{"formula": "tetragonal In2Ru2LaC", "sg": "P4/mmm", "xc": "PET-OMAD-S (machine-learned potential)", "energy of formation [eV/atom]": -0.17}
{"formula": "BaSi2", "sg": "P4332", "case": "+1% biaxial strain in the (111) plane", "xc": "HISS", "calculated band gap [eV]": 0.51, "measured": "unstrained BaSi2 (phase not stated): band gap 1.3 eV (approximate value)"}
{"formula": "monoclinic Al3SbS4Se2", "sg": "Cm", "xc": "HSE06", "mean distance from the Sb site to its 4 nearest neighbours [Å]": 2.661}
{"formula": "tetragonal CdP2", "sg": "I4122", "xc": "PBEsol", "elastic constant C44 [GPa]": 42.21, "highest zone-centre vibration of the computed cell [cm⁻¹]": 445.2, "Poisson's ratio (Hill average)": 0.281}
{"formula": "trigonal Al3InN4", "sg": "P3m1", "case": "pressurized to 8 GPa", "xc": "PBEsol", "remark": "without LO-TO splitting", "top optical phonon [cm-1]": 846}
{"formula": "hexagonal Pt2B", "sg": "P63/mmc", "case": "(0001)-plane biaxial strain: +1.5%", "xc": "HSE06", "volume [Å³/atom]": 12.9}
{"formula": "trigonal InTiHfN", "sg": "P-3m1", "xc": "r2SCAN+D3(BJ)-ATM", "density of states within about 0.2 eV of the Fermi level [states/eV per atom]": 0.406}
{"formula": "orthorhombic Zn2SrO3", "sg": "Immm", "xc": "r²SCAN", "calculated smallest direct gap [eV]": 2.533}
{"formula": "orthorhombic NiGe", "sg": "Pnma", "case": "+2% uniaxial strain along [001], other dimensions held", "xc": "HSEsol", "density of states within about 0.2 eV of the Fermi level [states/eV per atom]": 0.203, "energy relative to the unstrained cell [meV/atom]": 3.301, "uniaxial stress, positive in tension [GPa]": 4.226}
{"formula": "orthorhombic Al2MoW", "sg": "Pmmm", "xc": "revTPSS", "volume [Å³/atom]": 15.1}
{"formula": "monoclinic ZrHfLa2O7", "sg": "Cm", "xc": "r2SCAN+D3(BJ)-ATM", "highest zone-centre vibration of the computed cell [cm⁻¹]": 791.1, "energy of mixing from La2Zr2O7 and La2Hf2O7 in the C2/m structure [meV/atom]": -0.003}
{"formula": "hexagonal Ga5Si", "sg": "P-62m", "xc": "rev-vdW-DF2", "density of states within about 0.2 eV of the Fermi level [states/eV per atom]": 0.428}
{"formula": "HfTiPtSe6", "sg": "P3m1", "xc": "HSE06+D3(BJ)", "calculated band gap [eV]": 0.00}
{"formula": "trigonal Sb2AlP2As", "sg": "P-3m1", "xc": "optB86b-vdW", "remark": "doubtful: the k-mesh, or the interpolation on it, may be too coarse", "density of states within about 0.2 eV of the Fermi level [states/eV per atom]": 0.381}
{"formula": "cubic Ti3Si", "sg": "Pm-3n", "case": "keeping the V3Si lattice", "xc": "r2SCAN-L", "density of states within about 0.2 eV of the Fermi level [states/eV per atom]": 1.199}
{"formula": "Y2ScRh3Ni3In3", "sg": "Imm2", "xc": "r²SCAN", "mean distance from Y to its 8 nearest neighbours [Å]": 2.859}